First-principles data

With r²SCAN+rVV10, we obtain for an unsupported 6-cation-layer (001) slab cleaved from ferroelectric o-HfO2 (Pca21) (polar axis along c, under -3% biaxial strain, clean surfaces labeled by the as-cut polarization) (remark: not checked against measurements; the film left that phase as it relaxed, and what it became depends on the search) an average bond length d_avg in cation layer 1 counted from the face on the positive side of the polarization of 2.042 Å, an average bond length d_avg in cation layer 2 counted from the face on the positive side of the polarization of 2.106 Å, an average bond length d_avg in cation layer 3 counted from the face on the positive side of the polarization of 2.122 Å, an average bond length d_avg in cation layer 4 counted from the face on the positive side of the polarization of 2.118 Å, an average bond length d_avg in cation layer 5 counted from the face on the positive side of the polarization of 2.105 Å and an average bond length d_avg in cation layer 6 counted from the face on the positive side of the polarization of 2.040 Å.
Calculations on a free-standing (100) film of 6 cation layers cut from polar orthorhombic (Pca21) Hf0.5Zr0.5O2 (polar axis c, Hf and Zr in alternate planes, with 1 HF taken up on each face per 26 Å² cell) with r²SCAN+rVV10 (remark: not checked against measurements) yield an average bond length d_avg in cation layer 1 counted from the face on the positive side of the polarization of 2.105 Å, an average bond length d_avg in cation layer 2 counted from the face on the positive side of the polarization of 2.134 Å, an average bond length d_avg in cation layer 3 counted from the face on the positive side of the polarization of 2.137 Å, an average bond length d_avg in cation layer 4 counted from the face on the positive side of the polarization of 2.137 Å, an average bond length d_avg in cation layer 5 counted from the face on the positive side of the polarization of 2.133 Å and an average bond length d_avg in cation layer 6 counted from the face on the positive side of the polarization of 2.102 Å.
Calculations on an unsupported 2-cation-layer (111) slab cleaved from ferroelectric o-ZrO2 (Pca21) (polar axis [001], no adsorbates) with r²SCAN+rVV10 (remark: not checked against measurements) yield an average bond length d_avg in cation layer 1 counted from the face on the positive side of the polarization of 2.116 Å and an average bond length d_avg in cation layer 2 counted from the face on the positive side of the polarization of 2.115 Å.